First-principles data

r²SCAN gives the (100) face of strontium ruthenium oxide (SrRuO3) (Cm, No. 8) (outermost layer 2 O, subsurface Ru) a work function of 4.92 eV. Experimentally, SrRuO3 (perovskite, Pnma) has a work function of 5.2 eV.

r2SCAN+U predicts that a random alloy of LuV0.75Mn0.25O3 (Pnma) has a formation energy of -3.19 eV/atom.

HSE06 gives the Cu(i) defect in tetragonal NaBH4 (P42/nmc, No. 137) (remark: further charges may be stable) a transition level above valence band (+3/+1) of 0.88 eV, a transition level below conduction band (+3/+1) of 6.74 eV, a transition level above valence band (+1/-1) of 6.08 eV and a transition level below conduction band (+1/-1) of 1.53 eV.

HSE06 gives a (10-11)-oriented hexagonal CrSi2 surface (outermost layer a half layer of Si, subsurface Si, from the bulk band edges) an ionization energy of 4.84 eV.

HSE06 predicts that interstitial O in orthorhombic LaGaO3 (Pnma) (remark: further charges may be stable) has a transition level above valence band (0/-2) of 3.13 eV and a transition level below conduction band (0/-2) of 2.29 eV.

HSE06 gives the (010) face of lithium magnesium bromide (Li2MgBr4) (Cmmm, No. 65) (outermost layer MgBr2, subsurface Br, from the bulk band edges) an ionization energy of 7.60 eV.

r²SCAN predicts that Al on C's site next to N on C's site in C (Fd-3m) has a lowest energy found relative to the nearest pair (charge 0, 2.52 Å apart) of 2.25 eV, a lowest energy found relative to the nearest pair (charge 0, 2.95 Å apart) of 2.31 eV and a lowest energy found relative to the nearest pair (charge 0, 3.56 Å apart) of 2.44 eV.

r²SCAN predicts that the Ta(Hf)–Zr(Hf) complex in hafnium oxide (HfO2) (Pca21, No. 29) has a metastable transition level above valence band (-1/-2) of 4.48 eV and a metastable transition level above valence band (-2/-3) of 4.42 eV.